formula & symmetry & system & method & remark & result \\
\hline
WSe6ICl6 & P-1 & P substituting for Se (site 3 of 3), 1 in 12 & rVV10 & - & average DOS within approximately ±0.4 eV of the Fermi level 0.543 states/eV per atom \\
Sc$_2$O$_2$ClBr & Pmm2 & - & r2SCAN+D3(BJ) & - & E$_{form}$ -3.25 eV atom⁻¹ \\
Te4O9 & R-3 & Sb substituting for Te (6-fold site), 1 in 8 & TM & doubtful & total magnetization of the cell 0.999 μB \\
lanthanum zirconate & Fd-3m & manganese at the zirconium position ($\mathrm{Mn_{Zr}}$), 1 in every 8 substituted & DFT-LDA & - & total magnetization of the cell 3 μB; largest single-site spin moment (m$_{max}$) 2.978 μB \\
Ni6Cu5Al & Immm & (001) surface, 10.7 Å film & r²SCAN & - & surface formation energy 2.18 J/m^2 \\
Cu$_4$AlGa$_3$O$_8$ & C2/m & - & GGA-PBEsol & doubtful & hole effective mass (harmonic mean over directions) 3.643 mₑ \\
ordered RhAl$_{2.25}$In$_{0.75}$ & P1 & - & GGA-PBEsol & - & mass density 6.157 g cm⁻³; average nearest-neighbor distance ⟨d$_{NN}$⟩ 2.551 angstrom; unit cell dimension a 4.787 angstrom; length of lattice vector b 7.081 angstrom; cell parameter along the c axis 7.951 angstrom; average distance between In and its 12 nearest neighbours 2.926 angstrom \\
Ba$_3$ScNb$_2$O$_9$ & P-3m1 & calcium at the barium position ($\mathrm{Ca_{Ba}}$) (site 2 of 2), 1 in every 6 substituted & PET-OMat-S (machine-learned potential) & - & ΔE$_{sub}$ 0.53 eV \\
orthorhombic Mo2 Se8 Ti1 W1 & Pmm2, no. 25 & - & GFN1-xTB (tight binding) & doubtful: it relaxed to a cell whose proportions differ from the given one's by over 8% & average DOS within approximately ±0.4 eV of the Fermi level 0.479 states/eV per atom \\
CaNi3PdGa6 & Amm2 & - & PET-OMat-S (machine-learned potential) & - & E$_{form}$ -0.45 eV atom⁻¹ \\
kagome-staircase nickel orthovanadate & - & iron at the nickel position ($\mathrm{Fe_{Ni}}$) (site 2 of 2), 1 in every 6 substituted & vdW-DF-cx & - & total magnetization of the cell 14 μB; largest single-site spin moment (m$_{max}$) 3.719 μB \\
hafnium diantimonide & I4/mcm & (101) face, 9.0 Å thick layer & GGA-PBEsol & - & surface formation energy 0.87 J/m^2 \\
NiSbS & P213 & - & r²SCAN & - & E$_{form}$ -0.36 eV atom⁻¹ \\
Hg$_2$Zn$_2$STe$_3$ & Cm & (010) face, 4.3 Å thick layer & GGA-PBEsol & - & calculated E$_g$ 2.06 eV \\
BaPtPd2Ga4 & R-3m & Al substituting for Ga (13-fold site), 1 in 16 & GAM & doubtful: it includes the strain energy of another functional's geometry & ΔE$_{sub}$ 0.08 eV \\
Ca$_2$Ag & Pnma & - & GGA-PBEsol & - & θ$_D$ from elastic constants 195.7 K \\
Sc$_4$Ir$_2$PdZn & R-3m & neutral palladium on the zinc site ($\mathrm{Pd_{Zn}}$), supercell size: 32 atoms, reference: pure elements & vdW-DF3-opt1 & doubtful: it includes the strain energy of another functional's geometry & formation enthalpy -1.06 eV \\
SiSn & P4322 & - & r²SCAN & - & calculated direct band gap 0.205 eV \\
BaBF$_5$ & Pmn2$_1$ & - & PET-MAD-S 1.6 (machine-learned potential) & - & mean atomic volume 13.5 Å3/atom \\
V2WMoS8 & P-6m2 & neutral Li interstitial, 36-atom cell & PBEsol+DMFT & - & largest local d moment surviving at long times in the paramagnet 0.477 μB; maximum equal-time d-shell moment 1.825 μB \\
Ca$_2$BiAsO$_6$ & Cmc2$_1$ & zirconium at the bismuth position ($\mathrm{Zr_{Bi}}$), 1 in every 4 substituted & DFT-LDA & - & total magnetization of the cell 1 μB; largest single-site spin moment (m$_{max}$) 0.324 μB \\
BaNiSb & P2$_1$3 & (001) face, 13.6 Å thick layer & HISS & doubtful: it includes the strain energy of another functional's geometry & surface formation energy 0.58 J/m^2 \\
SrHgAs$_2$O$_7$ & P-1 & - & HSE & - & calculated widest gap in the density of states around E$_F$ 3.211 eV; calculated gap between the highest occupied and lowest unoccupied levels 3.211 eV \\
TaGeSb & - & (100) film, about 7 Å thick (on the ordered crystal's own axes), with Zr for the outermost Ta & DFT-LDA & - & vacuum work function 4.14 eV \\